Compound; Case; Theory; Remark; Result
otherwise clean silicon (001)-(2×1) surface; "reaction BCl* → B* + Cl* (decomposition of an adsorbed fragment; the group's Cl moves to a surface Si atom that is bonded to its site) bridging neighbouring atoms of two dimers in one row (Si and Si), cell cross-section 2.36 nm² parallel to the surface"; r2SCAN+rVV10; the surface rearranged as it relaxed; "d(Cl–Si) at the TS (bond formed) 2.30 Å; d(B–Cl) at the TS (bond cleaved) 2.14 Å; lower bound on the imaginary mode frequency at the first-order saddle point 184 cm⁻¹"
dried a-SiO2 with strained, exposed Si sites and 1.4 free OH/nm²; reaction SnCl4 → SnCl3* + Cl*, cell footprint 1.45 nm²; r2SCAN+rVV10; "an unconfirmed saddle; one patch of a glass that a learned potential made; the slab has a lower form"; "d_TS(Cl–Si) of the bond formed in the reaction 2.52 Å; d_TS(Si–O) of the bond cleaved in the reaction 1.85 Å; lower bound on the saddle-point imaginary frequency 51 cm⁻¹"
otherwise clean Si(001) 2×1 surface with one C atom in the nearest equivalent outermost-layer site not bonded to the site; "reaction SiH2Cl* → SiH2* + Cl* (decomposition of an adsorbed fragment; the group's Cl moves to a surface Si atom that is three or more bonds from its site, and its Si atom bonds to a surface Si atom that is two bonds from its site) at the two atoms of one dimer (Si-SiH2Cl and Si-Cl), cell cross-section 2.36 nm² parallel to the surface"; r2SCAN+rVV10; -; "d(Cl–Si) at the TS (bond formed) 2.28 Å; d(Si–Si) at the TS (bond formed) 3.10 Å; d(Si–Cl) at the TS (bond cleaved) 2.53 Å; lower bound on the imaginary mode frequency at the first-order saddle point 179 cm⁻¹"